Formula; Case; Method; Remark; Result
regular O atom (as a self-trapping site) near the interface of amorphous HfO2 on amorphous InGaZn4O7; a-HfO₂ side, 3.6 Å from interface 2, site with 3 Hf nearest neighbors; TASK; "one site in one model; the glass itself may hold the carrier; the same calculation in HSE06 missed its lab check"; transition level above valence band of amorphous InGaZn4O7 (+1/0) 0.08 eV
N_O defect near the interface between amorphous Al₂O₃ and the amorphous InGaZn₄O₇ beneath it; 6.4 Å into the a-InGaZn₄O₇ from interface 1; r2SCAN; "one site in one model; the glass itself may hold the carrier; a nearby site is lower; a lower state of another sort isn't counted; includes a wider rearrangement of the stack; the same calculation in HSE06 missed its lab check"; "transition level above valence band of amorphous InGaZn4O7 (+5/+3) 0.27 eV; transition level above valence band of amorphous InGaZn4O7 (+5/+2) 0.32 eV"